Computed values

According to harmonic transition-state theory on r²SCAN+rVV10//rev-vdW-DF2, the reaction MoH* + H* → Mo* + H2* on Mo/Si-terminated tetragonal MoSi2(110) (remark: the same calculation in rev-vdW-DF2 missed its lab check on barriers) has a log₁₀(k1/s⁻¹), forward step, per site with θ = 1 for each adsorbed reactant, T = 200 °C of 9.0, a log₁₀(k1/s⁻¹), forward step, per site with θ = 1 for each adsorbed reactant, T = 300 °C of 9.7, a log₁₀(k1/s⁻¹), forward step, per site with θ = 1 for each adsorbed reactant, T = 400 °C of 10.2 and a log10 of the reverse reaction rate per site in s⁻¹ at unit coverages and 300 °C of 11.9.
According to r²SCAN+rVV10, AlMeCl2 adsorbed on bare monoclinic HfO2(-111) (0.76 intact molecules per nm²) has a net QTAIM charge of the adsorbate of 0.10 e and an adsorbate-induced shift of the vacuum level of 0.32 eV.
According to optB88-vdW//rev-vdW-DF2, the reaction H2O2* → 2 OH* on Ir(111) precovered with 1.9 (EtCp) per nm² (surface cell area 1.61 nm²) (remark: the same calculation in rev-vdW-DF2 missed its lab check on clean surfaces' barriers; any barrier to entering the layer is left out) has an Ea,app (from the gas-phase reactant) of -0.75 eV.
At the PBEsol + non-self-consistent spin-orbit coupling on rescaled r²SCAN geometries level, an unsupported 0.83-nm-thick nanosheet with (110) faces, made of OsSi (#221) (4-layer slab at 300 K, current in the [1-10] direction) (remark: not checked against measurements) shows a ballistic Landauer conductance per width of 5.90 G₀/nm, a Sharvin conductance per unit area of 0.550 ×10¹⁵ S/m², a (G_bal/A)/(G_bal/A)_bulk of 1.61 and a conductivity relative to bulk at the same constant relaxation time of 0.982.
At the PW6B95-D3(BJ)//ωB97X-D3(BJ) level, the post-reaction complex for the gas-phase ligand metathesis TiH3F + SiH4 → TiH4 + SiH3F (singlet state) (remark: not checked against measurements) shows an enthalpy relative to the separated reactants at 298 K of 44.0 kJ/mol.
According to rev-vdW-DF2, the reaction Mo(CH2CHCH2)Cp(CO)2* + O* → Mo(CH2CHCH2)Cp(CO)* + CO2* on Mo(110) precovered with 4.6 O per nm² (1.75 nm² cell) (remark: the barrier may be too high, as the path starts above the reactants' lowest state) has a breaking Mo-C bond distance at the TS of 4.78 Å, a length of the forming C-O bond in the transition state of 1.72 Å, an imaginary frequency of the transition state (magnitude, rigid slab) of 371 1/cm, a q_ads(TS), net Bader charge of -3.04 e and a ZPE difference between transition state and initial state of -0.02 eV.
According to optB86b-vdW, an antiparallel bilayer of CdCl2 on HfSe2 midway between AbC AcB and AbC BaC stacking (sites lettered from the bottom, anions in capitals, strained to a common lattice) (remark: not checked against measurements) has a potential step (top vacuum minus bottom vacuum) of 52.6 mV.
At the DFT-r2SCAN level, W dopant on the Si lattice site at the Shockley partial with 30° between its line and Burgers vector in Si (#227) (Burgers vector 1/6⟨112⟩, line along ⟨110⟩, glide plane (111), core structure: glide set, with its core atoms paired along the line, one defect per 15.4 Å of line) shows a shortest interatomic distance to W at the core in charge state 0 of 2.39 Å, a Löwdin atomic charge of W at the dislocation core (defect charge state 0) of 0.22 e, a distance of the lowest-energy site from the dislocation core centre, charge state 0 of 1.5 Å and an excess Voronoi volume of its most stable site in the clean dislocation core, for charge state 0 of 1.1 %.
At the DD-RSH-CAM level, bromine incorporated on the oxygen sublattice in HfSiO4 (#141) (remark: this method missed its lab check) shows a q_max (stable charge states) of 1 e and a lower end of the stable charge-state range of -1 e.
At the DFT-r2SCAN level, WSi2 (#139) (C11b crystal, stretched in the [111] direction, cell otherwise free to relax) (remark: past the first instability in r2SCAN) shows a d_min(Si–Si) at peak stress (neighbor pairs of the unstrained lattice) of 2.59 Å, a length of the longest original Si–Si bond at the stress maximum of 3.08 Å, a min. W-Si distance at max. stress (neighbors defined at zero strain) of 2.56 Å and a longest W-Si distance at maximum stress among pairs that are neighbours in the undeformed lattice of 3.02 Å.
At the HSE06 on r²SCAN+rVV10 geometries level, P21/c monoclinic HfO2 with cation-site Y (6.25%) and anion-site H (3.12%) (fully relaxed, single Hf30Y2O62H2 SQS) (remark: not checked against measurements) shows a total energy difference with respect to the polar Pca2_1 polymorph of -63.1 meV per formula unit.
According to transition-state theory with Eckart tunneling on PW6B95-D3(BJ)//ωB97X-D3(BJ), the gas-phase abstraction SiH(CH3)3 + NH2 → Si(CH3)3 + NH3 has a log₁₀ of the second-order rate constant (cm³ molecule⁻¹ s⁻¹) in the infinite-pressure limit at 100 °C of -13.1, a log₁₀ of the second-order rate constant (cm³ molecule⁻¹ s⁻¹) in the infinite-pressure limit at 200 °C of -12.9, a log₁₀ of the second-order rate constant (cm³ molecule⁻¹ s⁻¹) in the infinite-pressure limit at 300 °C of -12.7 and a log₁₀ of the second-order rate constant (cm³ molecule⁻¹ s⁻¹) in the infinite-pressure limit at 400 °C of -12.5.
According to LC-ωPBE-D3(BJ)/SMD//B3LYP-D4, the aqueous-phase attack of the H2F3⁻ ion that cleaves the Si–N bond of Si(NH2)(OH)2-NHSiH3 (a cluster representing silicon nitride) (explicit solvation by 3 further H2O, 1 mol dm⁻³ etchant, by an associative mechanism) (remark: this method missed its lab check) has a relative free energy of the product complex (PC) at 25 °C, with the sum of the isolated reactants set to zero of -70.7 kJ/mol.
At the DFT-HSE06 level, Al substituting for Ga near the pseudomorphic Al0.25Ga0.75N/GaN(0001) interface (1.6 Å into the GaN from interface 2, the N face, (000-1), of GaN against Al0.25Ga0.75N, at a site bonded to 4 N, Fermi level at the VBM of GaN, against fcc Al and α-Ga) (remark: one site in one model; a hybrid's energy for a metal is a doubtful reference; not checked against measurements) shows a defect formation energy E_f for q = 0 of -1.86 eV.
According to HSE06 on r²SCAN geometries, an O atom (bonded to 4 In; 2.95 Å from the defect) at an O vacancy (charge +2; the missing O was bonded to 4 In; nearest metals In at 2.1 Å, In at 2.2 Å, In at 2.4 Å, In at 2.6 Å and In at 3.5 Å) in amorphous In-Ga-O with In:Ga = 3:1 (remark: such values missed their lab check; a learned potential made the glass; the structure isn't a minimum in HSE06) has an oxygen-17 quadrupolar coupling C_Q of 1.49 MHz.
According to transition-state theory with Eckart tunneling on PW6B95-D3(BJ)//ωB97X-D3(BJ), the gas-phase reaction IrCl3 + HCOOH → Ir(HCOO)Cl2 + HCl (remark: the same calculation in ωB97M-V missed its lab check on rates; overstated, as the saddle lies below the reactants; strong spin-orbit coupling is left out) has a log₁₀ of the second-order rate constant (cm³ molecule⁻¹ s⁻¹) in the infinite-pressure limit at 100 °C of -14.9, a log₁₀ of the second-order rate constant (cm³ molecule⁻¹ s⁻¹) in the infinite-pressure limit at 200 °C of -14.8, a log₁₀ of the second-order rate constant (cm³ molecule⁻¹ s⁻¹) in the infinite-pressure limit at 300 °C of -14.7 and a log₁₀ of the second-order rate constant (cm³ molecule⁻¹ s⁻¹) in the infinite-pressure limit at 400 °C of -14.6.
According to RPBE//rev-vdW-DF2, the dissociation of adsorbed HCOOH into adsorbed CHOH and O on Rh(111) with 1.9 preadsorbed Cp ligands per nm² (surface cell area 1.57 nm²) (remark: any barrier to entering the layer is left out) has an Ea,app (from the gas-phase reactant) of 1.27 eV.
According to PBEsol (partly with r²SCAN force constants) + T-matrix and Boltzmann transport, the iron interstitial in zinc-blende AlSb (neutral charge state, spin moment 2 μB, defect density 1×10²⁰ cm⁻³, within the RTA at 300 K) (remark: the same calculation in r2SCAN missed its lab check; leaves out scattering by the defect's spin or reorientation) has a 50% accumulation frequency of the lattice thermal conductivity of 1.1 THz and a MFP at the 50% point of the phonon thermal conductivity accumulation function of 490 nm.
According to DFT-r2SCAN, an O atom (bonded to 1 Ga and 3 Zn at 1.88 to 2.11 Å) (the lower in coupling of 2 such) in amorphous Ga-Zn-O with Ga:Zn = 1:1 (pristine, quenched model 4) (remark: such values missed their lab check; a learned potential made the glass) has an oxygen-17 quadrupolar coupling C_Q of -2.54 MHz and an EFG asymmetry parameter η of 0.60.
At the DD-PBE0 on HSE06 geometries level, Fe on Ga's site next to interstitial Li in wurtzite GaN (P63mc) (charge +1, spin 5/2, about Cs symmetry, nucleus: N with 3 Ga at 1.94 to 1.95 Å and 1 Fe at 1.97 Å, 1.97 Å from the atom with the most spin) shows an isotropic part of the nitrogen-14 hyperfine tensor of 5.02 MHz, a ¹⁴N anisotropic hyperfine constant b (A∥ = a + 2b) of 0.97 MHz, an e²Qq/h (¹⁴N) of -0.66 MHz and a N↑ − N↓ in the atom's Voronoi cell of 0.177 electrons.
According to RPBE//rev-vdW-DF2, the elementary step Al(CH3)* → CH3* + Al* on an Al-terminated NiAl(100) slab (remark: only an estimate, as no saddle converged) has an activation barrier relative to the adsorbed reactant of 1.11 eV.
According to HSE06//r²SCAN+rVV10, initially bare 4H-SiC(11-20) slab + 0.9 S nm⁻² (1.07 nm² surface cell) (remark: r2SCAN+rVV10 missed its lab check on level shifts) has a valence-band maximum (VBM) of the upper half-slab on the absolute vacuum scale of -5.97 eV and a LUMO energy of the top half of the slab with respect to the vacuum level of -4.42 eV.
According to PBE0-D3(BJ)//ωB97X-D3(BJ), the gas-phase reaction WOCl4 + CH3C(O)OH → WO(CH3C(O)O)Cl3 + HCl (remark: the same calculation in ωB97M-V missed its lab check on activation energies; the saddle lies below the separated products) has an enthalpy barrier at 298 K with respect to the free reactants on the singlet potential energy surface of -11.8 kJ/mol.
At the B3LYP-D4/C-PCM level, the third saddle point on the path by which HF cleaves the Si–N bond of the silicon nitride model compound SiF3-NHSiF3 in water (3 further explicit waters, etchant at 1 mol/L, associative path; at this point: H transfer) shows a r(Si–N_leaving) of 1.870 Å and an imaginary frequency magnitude of 561 1/cm.